We ran LAK on r2SCAN geometries on an In atom (with a share of the trapped electrons; neighbours O at 2.05, 2.23, 2.37 and 2.63 Å; nearest metal In at 2.90 Å; 1.44 Å from the defect) at an O vacancy holding one H (charge -1; as H on metal; the missing O was bonded to 2 In and 1 Ga; nearest metals In at 1.4 Å, In at 1.8 Å, Ga at 2.3 Å, Zn at 3.4 Å and Zn at 3.4 Å) in amorphous oxide with a metal composition of In:Ga:Zn = 1:3:2 (remark: such values missed their lab check, which had only other elements; a learned potential made the glass; metals trap two of the electrons, and in HSE06 such forms are almost never as stable as charge +1) and found that its C_Q (e²qQ/h) of ¹¹⁵In is -435 MHz and its asymmetry parameter η of the electric field gradient tensor is 0.36.
When the gas-phase dissociation acnac → CH3CCHC(O)CH3 + NMe (parent molecule: the neutral radical of the 4-methylamino-3-penten-2-onato ligand) is calculated with B2GP-PLYP-D3(BJ)//ωB97X-D3(BJ) (remark: not checked against measurements), the dissociation energy at 0 K is 3.93 eV.
We ran r2SCAN ΔSCF on r2SCAN+rVV10 geometries on a surface Co atom (bonded to 9 Co, and to N and 3 Si of the adsorbate; level with the adsorbate-free surface's top heavy atom) beside reacted trisilylamine (split into H8NSi3 (on Co) and H (on Co)) on Co(0001) (clean surface) (at a coverage of 1.19/nm²) (remark: its lab check passed, but had no case like this; its calibration, in a metal, may not carry over; other products may be lower; about the mean of a spin-split line) and found that its Co 2p3/2 core-level binding energy relative to EF (calibrated against one experimental peak) is 778.48 eV.
When the Ge-H pair (Ge_Si–Hᵢ) in beta-Si₃N₄ (P6₃/m) (in the q = -1 charge state) is calculated with r2SCAN (remark: such values missed their lab check), the ΔEB(N 1s) w.r.t. perfect bulk (initial-state approx., 1 atom, 1.7 Å from defect center) is -1.13 eV, the N 1s ΔBE (initial state, defective minus perfect crystal, 2-atom average at 1.8 Å from the defect center) is -1.17 eV, the ΔEB(N 1s) w.r.t. perfect bulk (initial-state approx., 1 atom, 2.2 Å from defect center) is -0.91 eV, the Si 2p ΔBE (initial state, defective minus perfect crystal, 2-atom average at 2.8 Å from the defect center) is -0.68 eV, the Si 2p ΔBE (initial state, defective minus perfect crystal, 4-atom average at 3.0 Å from the defect center) is -0.73 eV and the ΔEB(Si 2p) w.r.t. perfect bulk (initial-state approx., 1 atom, 3.2 Å from defect center) is -0.65 eV.
We ran PBE0-D3(BJ)//ωB97X-D3(BJ) on gaseous ReS (name: rhenium monosulfide) (remark: a ground state's spin is unsure) and found that its Eel(quartet) − Eel(sextet) is 0.46 eV.
We ran PBEsol (partly with r2SCAN force constants) + T-matrix and Boltzmann transport on N substituting for O in bromellite (BeO) (q = -1, defect density 1×10²⁰ cm⁻³, without phonon-carrier scattering, orientational average) (remark: the same calculation in r2SCAN missed its lab check on dopants that give free carriers; the defect's scattering is probably a little low; the change in the bonds probably reaches beyond the atoms calculated) and found that its lattice thermal conductivity κL at 200 K is 597 W/(m K), its lattice thermal conductivity κL at 400 K is 220 W/(m K) and its lattice thermal conductivity κL at 600 K is 133 W/(m K).
We ran r2SCAN on an In atom (bonded to 5 O; 3.54 Å from the defect) at an O vacancy (charge 0; the missing O was bonded to 1 In, 1 Ga and 2 Zn; nearest metals Ga at 1.8 Å, Zn at 1.9 Å, Zn at 2.4 Å, In at 2.5 Å and In at 3.4 Å) in amorphous oxide with a metal composition of In:Ga:Zn = 3:1:2 (remark: not checked against measurements; a learned potential made the glass; with the core hole its sign may differ) and found that its initial-state In 1s core-level binding energy shift relative to the In average in the defect-free film is 0.45 eV and its initial-state ΔBE(In 1s) vs. the same atom without the defect is 0.06 eV.
When polar orthorhombic (Pca21) ZrO2 with Y on 6.25% of the cation sites and Ta on 6.25% of the cation sites ((001) film at -2% biaxial strain, one quasi-random Zr28Y2Ta2O64 cell) is calculated with LDA (remark: not checked against measurements), the a-axis lattice constant is 5.112 Å, the b-axis lattice parameter is 4.923 Å and the unit-cell dimension along the c axis is 5.115 Å.
When the gas-phase dissociation IrO3⁺ → IrO2 + O⁺ is calculated with ωB97M-V//ωB97X-D3(BJ) (remark: not checked against measurements; the double hybrid and the other functionals disagree; unsure, as CCSD(T) disagrees), the energy change on dissociation at 0 K is 7.21 eV.
We ran HSE06 on Ta substituting for Al in GaAl₇N₈ (Cm) (ordered alloy, Wyckoff position 4b, coordinated by 4 N at an average distance of 1.89 Å) and found that its shortest Ta–N bond length, q = +2 is 1.92 Å, its off-center distance of the Ta dopant, charge state +2 is 0.05 Å, its shortest Ta–N bond length, q = +1 is 1.95 Å, its off-center distance of the Ta dopant, charge state +1 is 0.16 Å, its shortest Ta–N bond length, q = 0 is 2.03 Å and its off-center distance of the Ta dopant, charge state 0 is 0.29 Å.
When an O atom (bonded to 2 In and 2 Ga at 1.91 to 2.19 Å) in amorphous In-Ga oxide (In:Ga = 2:1) (defect-free, quenched sample 1) is calculated with LAK on r2SCAN geometries (remark: such values missed their lab check; a learned potential made the glass), the ¹⁷O NMR quadrupolar coupling parameter C_Q is 3.19 MHz.
We ran r2SCAN-D4/SMD//B3LYP-D4 on the aqueous cleavage of the Si-O bond of SiF3-OB(OH)2 (a cluster model of borosilicate glass) by H3PO4 (3 further explicit waters, etchant at 1 mol/L, associative path) (remark: this method missed its lab check) and found that its complexation free energy at 25 °C (reactant complex minus separated reactants) is 20.7 kJ/mol, its G_rel of the 1st intermediate (adduct, T = 25 °C, referenced to separated reactants) is 3.4 kJ/mol, its Gibbs energy change from the separated reactants to transition state 2 (formation of the Si–O bond accompanied by hydrogen transfer) at 25 °C is 19.4 kJ/mol, its Gibbs free energy of the second intermediate (adduct) relative to the separated reactants at 25 °C is 2.3 kJ/mol, its Gibbs free energy of the third intermediate (adduct) relative to the separated reactants at 25 °C is 10.2 kJ/mol and its ΔG(separated reactants → adduct Int4) at 25 °C is 18.9 kJ/mol.
When an In atom (bonded to 5 O; to 6 O without the defect; 2.22 Å from the defect) at an O vacancy (charge 0; the missing O was bonded to 3 In and 1 Ga; nearest metals Ga at 1.4 Å, In at 1.9 Å, In at 2.2 Å, In at 2.6 Å and Ga at 3.4 Å) in amorphous InGaZnO4 is calculated with r2SCAN (remark: such values missed their lab check, which had only other elements; a learned potential made the glass), the C_Q (e²qQ/h) of ¹¹⁵In is -77 MHz and the asymmetry parameter η of the electric field gradient tensor is 0.70.
We ran r2SCAN+rVV10 on the band of the O-H stretch of hydrogen-bonded OH bonded to Si (one mode per cell) at the reacting site before the step O-H* + Si(nPr)(OMe)3 → O-Si(nPr)(OMe)2* + MeOH on amorphous SiO2 with 4.1 OH per nm² (1.5 nm² cell) (remark: such values missed their lab check in r2SCAN+rVV10; one small patch, and a learned potential made the glass; rough for a hydrogen-bonded group) and found that its anharmonic wavenumber estimated from a Morse potential is 3386 cm⁻¹.
We ran HSE06 on w-AlN:In with In at 50% of cation sites (0 GPa, Al₂₄In₂₄N₄₈ quasirandom supercell, single configuration) (remark: the same calculation in r2SCAN+rVV10 missed its lab check) and found that its electromechanical coupling factor kt² is 5.3 %.
We ran rev-vdW-DF2 on the reaction of adsorbed H₂O with adsorbed Cl to give adsorbed HCl and adsorbed OH on Rh(111) pre-covered with 6.0 Cl atoms per nm² (periodic surface cell of 1.01 square nanometres) (remark: this method missed its lab check on clean surfaces' barriers; the barrier may be too high, as the path starts above the reactants' lowest state) and found that its ΔE‡ from the separately adsorbed reactants is 1.46 eV and its reverse activation barrier from the separately adsorbed products is 0.19 eV.